Task: estimate the rVV10 result for Mo3ReS6Se2 (space group #8).
Answer: formation energy per atom -0.7 eV/atom

Task: estimate the PBE result for SnSi4C5 (space group #8).
Answer: formation energy per atom 0.0 eV/atom